Computed values

We ran DFT (PBEsol) on MgZnSe$_{2}$ [No. 156] and found that its cell parameter a is 4.087 angstrom and its c-axis lattice parameter is 6.713 angstrom.
When a Se-on-Br substitution (Se$_{Br}$) in Cd$_{2}$Cl$_{3}$Br [No. 156] (1 in 4) is calculated with PBEsol+D3(BJ) (remark: doubtful: the moment doesn't fit the electron count, so bands are partly filled on this k-mesh), the net μ$_{spin}$ per cell is 0.778 Bohr magnetons and the maximum spin magnetic moment on a single atom is 0.456 Bohr magnetons.
We ran optB88-vdW on a neutral native S interstitial (S$_{i}$) in Pb$_{3}$SSe$_{2}$ [No. 71] (30-atom cell, from the pure elements) and found that its energy of formation is 0.84 eV.
When the (11$\bar{2}$0) face of GaBSb$_{2}$ [No. 160] (8.1 Å film) is calculated with DFT (PBE), the ionization potential is 4.62 eV.